Simulation summary

According to r²SCAN, tetragonal MgZnGe2As4 in I-4 has an electronic permittivity by r2SCAN of 11.69.